[r²SCAN] KNaV2O6 (space group C2/c): shear modulus = 21.3 GPa, Young's modulus = 54.1 GPa, Poisson ratio = 0.27, density = 2.91 g/cm³, hydrostatic bulk modulus = 37.8 GPa, universal anisotropy index = 0.88